DFT results

| compound | symmetry | case | method | remark | result |
|---|---|---|---|---|---|
| RuSi | Pm-3m | H trapped at a vacancy of Ru, H next to 1 Ru and 4 Si | r²SCAN+rVV10 on rescaled r²SCAN geometries | not checked against measurements | binding energy of interstitial hydrogen to the vacancy excluding ZPE (positive for attraction) 1.03 eV; H–vacancy binding energy (relative to interstitial H, positive for attraction, with r2SCAN ZPE correction) 1.06 eV |
| W₂C | #162 | one H atom captured by the W monovacancy, 3 W and 1 C around the hydrogen atom | RPBE on rescaled r²SCAN geometries | not checked against measurements | binding energy of interstitial hydrogen to the vacancy excluding ZPE (positive for attraction) 0.66 eV; H–vacancy binding energy (relative to interstitial H, positive for attraction, with r2SCAN ZPE correction) 0.57 eV |
| NiAl | Pm-3m | H trapped at a vacancy of Ni, H next to 1 Ni | PBEsol on rescaled r²SCAN geometries | not checked against measurements | binding energy of interstitial hydrogen to the vacancy excluding ZPE (positive for attraction) 0.33 eV; H–vacancy binding energy (relative to interstitial H, positive for attraction, with r2SCAN ZPE correction) 0.33 eV |
| IrO₂ | #136 | one H atom captured by the O monovacancy, 3 Ir and 1 O around the hydrogen atom | RPBE on rescaled r²SCAN geometries | not checked against measurements | binding energy of interstitial hydrogen to the vacancy excluding ZPE (positive for attraction) 0.71 eV; H–vacancy binding energy (relative to interstitial H, positive for attraction, with r2SCAN ZPE correction) 0.87 eV |
| Pt | #225 | vacancy-trapped hydrogen, H at a site neighboring 3 Pt | r²SCAN+rVV10 on rescaled r²SCAN geometries | run without spin, though r2SCAN would give the crystal moments | binding energy of interstitial hydrogen to the vacancy excluding ZPE (positive for attraction) 0.57 eV; H–vacancy binding energy (relative to interstitial H, positive for attraction, with r2SCAN ZPE correction) 0.59 eV |
| Ti2AlN | P63/mmc | H trapped at a vacancy of Ti, H next to 1 Al and 2 Ti | RPBE on rescaled r²SCAN geometries | not checked against measurements | binding energy of interstitial hydrogen to the vacancy excluding ZPE (positive for attraction) 0.38 eV; H–vacancy binding energy (relative to interstitial H, positive for attraction, with r2SCAN ZPE correction) 0.36 eV |
| Nb₂N | #162 | one H atom captured by the Nb monovacancy, 3 Nb and 1 N around the hydrogen atom | PBEsol on rescaled r²SCAN geometries | not checked against measurements | binding energy of interstitial hydrogen to the vacancy excluding ZPE (positive for attraction) 0.32 eV; H–vacancy binding energy (relative to interstitial H, positive for attraction, with r2SCAN ZPE correction) 0.27 eV |
| ScAl | #221 | one H atom captured by the Al monovacancy, 1 Al and 4 Sc around the hydrogen atom | PBEsol on rescaled r²SCAN geometries | not checked against measurements | binding energy of interstitial hydrogen to the vacancy excluding ZPE (positive for attraction) 0.61 eV; H–vacancy binding energy (relative to interstitial H, positive for attraction, with r2SCAN ZPE correction) 0.59 eV |
| Al₃Sc | #221 | one H atom captured by the Sc monovacancy, 4 Al and 1 Sc around the hydrogen atom | DFT (r2SCAN) | not checked against measurements | binding energy of interstitial hydrogen to the vacancy excluding ZPE (positive for attraction) 0.15 eV; ZPE-corrected binding energy of interstitial hydrogen to the vacancy (positive for attraction) 0.20 eV |